Simulation summary

Within PET-OMat-S (machine-learned potential), FePtMn6 [Cmcm] is found to have a volume of 12.2 Å³ per atom.